Computed values

## K2BaCeO4 [P2/m]
r2SCAN meta-GGA results
4f orbital population per Ce atom (occupied states): 0.9
mean energy of the filled cerium 4f states measured from the valence band edge: -0.67 eV
2p orbital population per O atom (occupied states): 5.0
mean energy of the filled oxygen 2p states measured from the valence band edge: -1.06 eV